DFT results

Q: What does transition-state theory with Eckart tunneling on ωB97M-V//ωB97X-D3(BJ) give for the oxidative addition MoBr₄(g) + CH₃OH(g) → MoH(CH₃O)Br₄(g) (remark: this method missed its lab check on rates; spin-contaminated; needs a change of spin, so may be far slower; may be far slower at low pressure)?
A: The log10 of the rate constant in cm³ molecule⁻¹ s⁻¹ (100 °C, singlet path, high-pressure limit) is -44.1, the log10 of the rate constant in cm³ molecule⁻¹ s⁻¹ (200 °C, singlet path, high-pressure limit) is -37.7, the log10 of the rate constant in cm³ molecule⁻¹ s⁻¹ (300 °C, singlet path, high-pressure limit) is -33.5 and the log10 of the rate constant in cm³ molecule⁻¹ s⁻¹ (400 °C, singlet path, high-pressure limit) is -30.5.

Task: estimate the LAK ΔSCF on r2SCAN geometries result for a Ga atom (neighbours O at 1.82, 1.84 and 1.88 Å; H at 1.58 Å; nearest metal Zn at 2.90 Å; 1.58 Å from the defect) at an O vacancy with one H 4.1 Å away (charge -1; as H on metal; the missing O was bonded to 2 Ga and 1 Zn; the metals nearest to the vacant site are Zn at 1.3 Å, Ga at 1.4 Å, Ga at 2.5 Å, Ga at 3.3 Å and Ga at 3.7 Å) in amorphous gallium zinc oxide with an atomic Ga:Zn ratio of 2:1 (remark: not checked against measurements; a learned potential made the glass; metals trap two of the electrons; includes a lasting rearrangement of the glass; without the cell's charged background, about 0.2 eV higher per unit of positive charge).
Answer: core-level Ga 2p binding-energy shift (relative to its element's mean in the defect-free film) -0.11 eV